Task: estimate the HSE06 result for Li3PS4 (lithium tetrathiophosphate) in I-43m.
Answer: calculated minimum direct band gap 2.98 eV